- non-crystalline Ga-Zn oxide of metal composition Ga:Zn = 1:5, O atom (bonded to 1 Ga and 2 Zn; 3.26 Å from the defect) at an O vacancy (charge 0; the missing O was bonded to 1 Ga and 2 Zn; nearest metals Ga at 1.6 Å, Zn at 1.6 Å, Zn at 1.7 Å, Zn at 3.2 Å and Ga at 3.3 Å): LAK on r2SCAN geometries (remark: such values missed their lab check; a learned potential made the glass; the sign means little, as η is near 1) oxygen-17 quadrupolar coupling C_Q 4.46 MHz
- low-density amorphous InGaZnO₄ (4.75 g/cm³), O atom (bonded to 1 In, 1 Ga and 1 Zn; 2.90 Å from the defect) at an O vacancy holding two H (charge +2; as one H on metal and a hydroxyl; the missing O was bonded to 2 In and 1 Ga; nearest metals Ga at 1.7 Å, In at 2.0 Å, In at 2.3 Å, In at 3.6 Å and Zn at 4.6 Å): r²SCAN (remark: such values missed their lab check; a learned potential made the glass; the sign means little, as η is near 1) oxygen-17 quadrupolar coupling C_Q -5.02 MHz, electric field gradient asymmetry parameter 0.92
- non-crystalline In-Ga oxide of metal composition In:Ga = 1:1, O atom (bonded to 4 In; 3.24 Å from the defect) at an O vacancy holding one H (charge -1; as H on metal; the missing O was bonded to 3 In; nearest metals In at 1.6 Å, In at 2.1 Å, Ga at 3.1 Å, In at 3.5 Å and In at 3.6 Å): r²SCAN (remark: such values missed their lab check; a learned potential made the glass; it may ionize in a larger cell; metals trap two of the electrons, and in HSE06 such forms are almost never as stable as charge +1) oxygen-17 quadrupolar coupling C_Q 2.25 MHz, electric field gradient asymmetry parameter 0.74
- amorphous 3:1:2 indium-gallium-zinc oxide, O atom (neighbours Zn at 1.90 Å (which has 4 O), Zn at 1.92 Å (4 O), Zn at 1.93 Å (4 O), In at 2.25 Å (5 O); 2.66 Å from the defect) at interstitial H (charge -1; as H on metal; nearest metals In at 1.8 Å, Ga at 2.2 Å, Zn at 2.3 Å, In at 3.1 Å and In at 3.3 Å): HSE06 on r2SCAN geometries (remark: such values missed their lab check; a learned potential made the glass; usually not the lowest form at this charge) oxygen-17 quadrupolar coupling C_Q 1.50 MHz, electric field gradient asymmetry parameter 0.29
- non-crystalline In-Ga oxide of metal composition In:Ga = 3:1, O atom (bonded to 3 In and 1 Ga at 1.88 to 2.34 Å), defect-free, melt-quenched sample 4: r²SCAN (remark: such values missed their lab check; a learned potential made the glass) oxygen-17 quadrupolar coupling C_Q -3.00 MHz, electric field gradient asymmetry parameter 0.60
- amorphous 4:2:3 indium-gallium-zinc oxide, O atom (bonded to 1 In and 2 Ga; 3.72 Å from the defect) at interstitial H (charge -1; as H on metal; nearest metals In at 1.9 Å, In at 2.1 Å, In at 3.0 Å, Zn at 3.3 Å and Ga at 3.6 Å): LAK on r2SCAN geometries (remark: such values missed their lab check; a learned potential made the glass; usually not the lowest form at this charge) oxygen-17 quadrupolar coupling C_Q 4.70 MHz
- amorphous In-Ga-Zn oxide (In:Ga:Zn = 1:3:6), O atom (bonded to 1 Ga and 3 Zn at 1.87 to 2.14 Å), defect-free, quenched sample 2: r2SCAN with semicore states (remark: such values missed their lab check; a learned potential made the glass) oxygen-17 quadrupolar coupling C_Q 2.26 MHz
- amorphous 10:1:1 indium-gallium-zinc oxide, O atom (bonded to 2 In and 1 Ga at 1.83 to 2.30 Å), defect-free, melt-quenched sample 3: HSE06 on r2SCAN geometries (remark: such values missed their lab check; a learned potential made the glass) oxygen-17 quadrupolar coupling C_Q 4.77 MHz
- amorphous 1:1:4 indium-gallium-zinc oxide, O atom (bonded to 1 Ga and 2 Zn at 1.81 to 1.95 Å), defect-free, melt-quenched sample 4: r²SCAN (remark: such values missed their lab check; a learned potential made the glass) oxygen-17 quadrupolar coupling C_Q 5.21 MHz, electric field gradient asymmetry parameter 0.33
- amorphous 4:1:1 indium-gallium-zinc oxide, O atom (bonded to 2 In and 1 Ga; 2.47 Å from the defect) at an O vacancy holding one H (charge +1; as H on metal; the missing O was bonded to 3 In and 1 Ga; nearest metals In at 2.2 Å, In at 2.2 Å, In at 2.3 Å, Ga at 2.4 Å and In at 3.1 Å): r²SCAN (remark: such values missed their lab check; a learned potential made the glass) oxygen-17 quadrupolar coupling C_Q 5.64 MHz, electric field gradient asymmetry parameter 0.42
- amorphous 2:1:1 indium-gallium-zinc oxide, O atom (bonded to 3 In and 1 Zn; 3.52 Å from the defect) at interstitial H (charge +1; as a hydroxyl; nearest metals Ga at 2.5 Å, In at 2.6 Å, In at 2.6 Å, Zn at 2.8 Å and In at 2.9 Å): r²SCAN (remark: such values missed their lab check; a learned potential made the glass) oxygen-17 quadrupolar coupling C_Q 3.10 MHz, electric field gradient asymmetry parameter 0.70
- amorphous In-Ga-Zn oxide (In:Ga:Zn = 5:1:6), O atom (bonded to 1 In, 1 Ga and 2 Zn at 1.88 to 2.53 Å), defect-free, quenched sample 3: r²SCAN (remark: such values missed their lab check; a learned potential made the glass) oxygen-17 quadrupolar coupling C_Q 3.28 MHz, electric field gradient asymmetry parameter 0.52